DFT results

According to ωB97X-D3(BJ), the reactant complex of the gas-phase ligand exchange Ti(N(CH3)2)2Cl2 + BH3 → TiH(N(CH3)2)2Cl + BH2Cl (singlet) has a B-Cl bond distance (bond that forms during the reaction) of 2.18 Å and a Mayer bond order for the boron–chlorine bond established in the course of the reaction of 0.46.